First-principles data

Ca2Rh6B (Fm-3m)
functional: HISS
electronic density of states near the Fermi level (within about 0.4 eV): 0.439 states/eV per atom

Nb2Mo2S3Se5 (P3m1), Te substituting for Se (site 2 of 5), 1 in 15
functional: BEEF-vdW
electronic density of states near the Fermi level (within about 0.4 eV): 0.447 states/eV per atom

trigonal Hf3RhCu2Al3 (P31m)
functional: r2SCAN+rVV10
electronic density of states near the Fermi level (within about 0.4 eV): 0.566 states/eV per atom

tetragonal Ru6RhAl7 (P4/mmm), substitutional Mn on the Ru site (site 3 of 3), 16.7% Mn doping
functional: HISS
electronic density of states near the Fermi level (within about 0.4 eV): 0.373 states/eV per atom
degree of spin polarisation around EF: 0.80 %
total spin magnetic moment of the cell: 3.225 μ_B
largest local spin magnetic moment μ_spin: 3.866 μ_B

Pd6Sn2Te (P-62m)
functional: mTASK
electronic density of states near the Fermi level (within about 0.4 eV): 0.325 states/eV per atom

hexagonal Pd2InSb (P-6m2)
functional: DFT (LDA)
electronic density of states near the Fermi level (within about 0.4 eV): 0.488 states/eV per atom

AlGa7P4As4 (P-1)
functional: HISS+SOC
electronic density of states near the Fermi level (within about 0.4 eV): 0.278 states/eV per atom

trigonal Mg3Y3Pt2Al (P31m), neutral Mg antisite on the Al site, 54-atom host supercell
functional: HSEsol
electronic density of states near the Fermi level (within about 0.4 eV): 0.590 states/eV per atom

monoclinic Pd2NiTe4 (C2/m), substitutional Fe on the Pd site, 1 of 8 replaced
functional: DFT (r2SCAN)
electronic density of states near the Fermi level (within about 0.4 eV): 0.586 states/eV per atom

Si3C (P-3m1), As substituting for Si (next to 1 C), 4.17% As
functional: GFN1-xTB (tight binding)
electronic density of states near the Fermi level (within about 0.4 eV): 0.242 states/eV per atom

AuSn2Sb (R-3m), neutral H interstitial, 28-atom cell
functional: DFT-PBEsol
electronic density of states near the Fermi level (within about 0.4 eV): 0.428 states/eV per atom

Sc2NO (R-3m), neutral O vacancy, 28-atom cell
functional: DFT-PBEsol
electronic density of states near the Fermi level (within about 0.4 eV): 0.270 states/eV per atom

tetragonal Pt3Al (P4/mbm), substitutional Zn on the Pt site (site 2 of 3), 1 of 24 replaced
functional: DFT (r2SCAN)
electronic density of states near the Fermi level (within about 0.4 eV): 0.434 states/eV per atom

B2 NiAl, substitutional Ag on the Al site, 1 of 16 replaced
functional: hybrid DFT (HSE06)
electronic density of states near the Fermi level (within about 0.4 eV): 0.308 states/eV per atom

cubic ZrNbMoIr (F-43m), substitutional Sn on the Nb site, 12.5% Sn doping
functional: DFT-PBEsol
electronic density of states near the Fermi level (within about 0.4 eV): 0.379 states/eV per atom

rhombohedral Mn2AuN (R-3m)
functional: hybrid DFT (HSE06)
electronic density of states near the Fermi level (within about 0.4 eV): 0.297 states/eV per atom
degree of spin polarisation around EF: 31.82 %
largest local spin magnetic moment μ_spin: 3.872 μ_B

rhombohedral In4AlPSb4 (R3m), neutral P antisite on the In site (site 2 of 4), 30-atom host supercell
functional: optPBE-vdW
remark: doubtful: the average over energy may be far from the value at the Fermi level itself, and can even change the other way
electronic density of states near the Fermi level (within about 0.4 eV): 0.119 states/eV per atom

monoclinic Pd3Pt2NiGe3 (Pm), substitutional Zn on the Pt site (4-fold site), 1 of 8 replaced
functional: hybrid DFT (HSE06)
electronic density of states near the Fermi level (within about 0.4 eV): 0.149 states/eV per atom

rhombohedral HfTi6Sn4 (R-3m), neutral vacant Hf site, 44-atom host supercell
functional: hybrid DFT (HSE06)
electronic density of states near the Fermi level (within about 0.4 eV): 0.718 states/eV per atom

tetragonal Ag12Zn3Ga (P4/mmm), neutral Zn antisite on the Ag site (site 1 of 5), 32-atom host supercell
functional: DFT-PBEsol
electronic density of states near the Fermi level (within about 0.4 eV): 0.303 states/eV per atom

rhombohedral ordered Mg1.5Zn1.5La (R3m), neutral vacant Zn site (site 1 of 3), 32-atom host supercell
functional: PBEsol+D3(BJ)
electronic density of states near the Fermi level (within about 0.4 eV): 0.497 states/eV per atom

tetragonal RhIrAl4 (P4/mmm), substitutional Ru on the Rh site, 1 of 4 replaced
functional: DFT-PBEsol
electronic density of states near the Fermi level (within about 0.4 eV): 0.339 states/eV per atom

orthorhombic SnSi5C4Ge2 (Pmm2), substitutional As on the C site (site 1 of 4), 1 of 16 replaced
functional: GFN1-xTB (tight binding)
electronic density of states near the Fermi level (within about 0.4 eV): 0.087 states/eV per atom

monoclinic TaAg2Pt2 (Cm)
functional: r2SCAN+SOC
electronic density of states near the Fermi level (within about 0.4 eV): 0.356 states/eV per atom
ΔH_mix relative to TaAg4 (I4/m) and TaPt4 (I4/m): -158.0 meV/atom